| Crystal | Theory | Remark | Result |
|---|---|---|---|
| MgTi<sub>2</sub>O<sub>5</sub>(001) on a BaAgSb(10-10) substrate | r2SCAN+rVV10 | - | work of separation per unit area 0.490 J/m2; shortest nearest-neighbour distance across the interface 2.25 Å; interface dipole barrier -0.609 eV |
| TiGe<sub>2</sub>/InGaAs<sub>2</sub>(110) | r2SCAN with HSE06 band edges | this method failed a lab check: a barrier's change between two contacts on one III–V crystal; this method failed a lab check: a barrier's change between two nitrides or other such compounds on Si or Ge | n-SBH 0.00407 eV; p-SBH 0.515 eV |
| PtCoO<sub>2</sub>(0001) on a BeAl<sub>2</sub>O<sub>4</sub>(010) substrate | r2SCAN+rVV10 | - | shortest nearest-neighbour distance across the interface 2.01 Å; interface dipole barrier -0.119 eV |
| amorphous Ta0.7La0.3O1.89N0.21 on 4H-SiC | DFT-r2SCAN | a learned potential made the glass | density ρ of the insulating film 7.09 g cm⁻³; insulator's high-frequency relative permittivity ε<sub>∞</sub> 4.22 |
| Pnma CaTiO3(001) on P21/c Sr2B2O5(001), fit 2 | r2SCAN+rVV10 | - | work of separation per unit area 1.35 J/m2; shortest nearest-neighbour distance across the interface 2.18 Å; interface dipole barrier 2.02 eV |
| PtSe<sub>2</sub> monolayer/Nb<sub>2</sub>CS<sub>2</sub> | r2SCAN+rVV10 | - | work per unit area to rigidly separate the interface 0.306 J/m2; out-of-plane spacing between the 2D layer and the electrode 3.26 Å; contact work function 5.75 eV; sheet-induced vacuum level shift -0.285 eV |
| NiAl(110) on a RbBr(100) substrate | r2SCAN+rVV10 | - | shortest nearest-neighbour distance across the interface 2.98 Å; interface dipole barrier 1.11 eV |
| OsAl<sub>2</sub>(001) on a NaF(100) substrate, coincidence cell 2 | r2SCAN+rVV10 | - | work of separation per unit area 0.362 J/m2; shortest nearest-neighbour distance across the interface 1.90 Å; interface dipole barrier 2.60 eV |